Calculations on NaIn2(10-11) surface (space group P6/mmm) (film 13.8 angstroms in thickness) with r2SCAN yield an electron work function of 3.44 eV. With rSCAN, we obtain for the point defect Ba_Sr in beta-strontium disilicide (substituted fraction x = 1/10) a mean density of states in a window of roughly ±0.4 eV centred on EF of 0.290 states/eV per atom.